Computed values

compound, symmetry, method, volume [Å³ per atom]
tetragonal Al1 Ga2 Ge1, P4/mmm, OFR2, 17.4
CaSi3Ge, Fmm2, PET-OMat-S (machine-learned potential), 19.7